First-principles data

C20H12N6O2 (P21/c) by r²SCAN+rVV10 → electron effective mass for density of states calculations 4.3 m_0, effective conduction band density of states (300 K) 2.2e+20 cm^-3, energy difference between the first and second conduction bands 0.00 eV, effective mass of a hole (m*h) 1.9 m_0, hole density-of-states effective mass 6.9 m_0, hole effective density of states (Nv) at 300 K 4.6e+20 cm^-3
Cr2K3P3S12 (P21/c) by r²SCAN+rVV10 → electron effective mass for density of states calculations 12 m_0, effective conduction band density of states (300 K) 9.8e+20 cm^-3, energy of the next same-spin conduction band above the lowest conduction band 0.00 eV, effective mass of a hole (m*h) 34 m_0, hole density-of-states effective mass 8.7 m_0, hole effective density of states (Nv) at 300 K 6.4e+20 cm^-3
ZnMnO3 (R-3) by r²SCAN+U → electron effective mass for density of states calculations 4.7 m_0, effective conduction band density of states (300 K) 2.5e+20 cm^-3, energy of the next same-spin conduction band above the lowest conduction band 0.26 eV, ΔE from CBM to opposite-spin CBM 0.76 eV, effective mass of a hole (m*h) 2.9 m_0, hole density-of-states effective mass 5.8 m_0
SiI2Br (C2/m) by r²SCAN+rVV10 → electron effective mass for density of states calculations 1.4 m_0, effective conduction band density of states (300 K) 4e+19 cm^-3, energy difference between the first and second conduction bands 0.47 eV, effective mass of a hole (m*h) 3.0 m_0, hole density-of-states effective mass 6.0 m_0, hole effective density of states (Nv) at 300 K 3.7e+20 cm^-3
Bi2ScLiCs2 (Ibam) by r²SCAN+rVV10 → electron effective mass for density of states calculations 4.1 m_0, effective conduction band density of states (300 K) 2.1e+20 cm^-3, energy difference between the first and second conduction bands 0.02 eV, effective mass of a hole (m*h) 0.81 m_0, hole density-of-states effective mass 1.6 m_0, hole effective density of states (Nv) at 300 K 4.9e+19 cm^-3
MgHgSe2 (Pmn21) by r²SCAN+rVV10 → electron effective mass for density of states calculations 0.13 m_0, effective conduction band density of states (300 K) 1.1e+18 cm^-3, energy difference between the first and second conduction bands 1.14 eV, effective mass of a hole (m*h) 0.51 m_0, hole density-of-states effective mass 0.85 m_0, hole effective density of states (Nv) at 300 K 2e+19 cm^-3
NpKRbF6 (P-31c) by r2SCAN → electron effective mass for density of states calculations 32 m_0, effective conduction band density of states (300 K) 4.6e+21 cm^-3, energy of the next same-spin conduction band above the lowest conduction band 0.00 eV, hole density-of-states effective mass 35 m_0, hole effective density of states (Nv) at 300 K 5.1e+21 cm^-3, splitting between the top valence band and the next same-spin band 0.00 eV
Zr2SrBa2O7 (I4/mmm) by r2SCAN → electron effective mass for density of states calculations 1.1 m_0, effective conduction band density of states (300 K) 3e+19 cm^-3, energy difference between the first and second conduction bands 0.13 eV, effective mass of a hole (m*h) 3.8 m_0, hole density-of-states effective mass 7.2 m_0, hole effective density of states (Nv) at 300 K 4.8e+20 cm^-3
NaPdGaO4 (Imma) by r2SCAN → electron effective mass for density of states calculations 0.81 m_0, effective conduction band density of states (300 K) 1.8e+19 cm^-3, energy difference between the first and second conduction bands 0.39 eV, effective mass of a hole (m*h) 3.1 m_0, hole density-of-states effective mass 3.2 m_0, hole effective density of states (Nv) at 300 K 1.5e+20 cm^-3
Na2AmO5B (Cmcm) by r2SCAN → electron effective mass for density of states calculations 14 m_0, effective conduction band density of states (300 K) 1.4e+21 cm^-3, energy of the next same-spin conduction band above the lowest conduction band 0.03 eV, effective mass of a hole (m*h) 5.8 m_0, hole density-of-states effective mass 5.5 m_0, hole effective density of states (Nv) at 300 K 3.2e+20 cm^-3
Ba2LaBiO6 (Fm-3m) by r2SCAN → electron effective mass for density of states calculations 0.94 m_0, effective conduction band density of states (300 K) 2.3e+19 cm^-3, energy difference between the first and second conduction bands 3.08 eV, effective mass of a hole (m*h) 1.1 m_0, hole density-of-states effective mass 10 m_0, hole effective density of states (Nv) at 300 K 8.2e+20 cm^-3
CH4CsN3 (Pnma) by r²SCAN+rVV10 → electron effective mass for density of states calculations 7.2 m_0, effective conduction band density of states (300 K) 4.9e+20 cm^-3, energy difference between the first and second conduction bands 0.00 eV, effective mass of a hole (m*h) 2.7 m_0, hole density-of-states effective mass 4.0 m_0, hole effective density of states (Nv) at 300 K 2e+20 cm^-3